DFT results

formula	space group	system	functional	result
Mg2EuAs2	P-3m1	(0001)-plane biaxial strain: -1.5%, cell clamped out of plane	PBEsol+D3(BJ)+U	calculated bandgap 0.4 eV
WRu2Ni	I4/mmm	-	r²SCAN	frequency of the lowest Γ-point optical mode (negative values denote imaginary frequencies) 130.2 1/cm
Ti2RuSi2	Immm	+1.6% biaxial strain in the (001) plane, other dimensions held	r²SCAN+SOC	DOS within ~0.2 eV of E_F 0.666 states/eV per atom; strain energy 11.51 meV atom⁻¹; avg. in-plane stress (+ = tension) 7.530 GPa
Ga3Al5As4P4	R3m	-	r²SCAN+D3(BJ)	calculated direct band gap 1.612 eV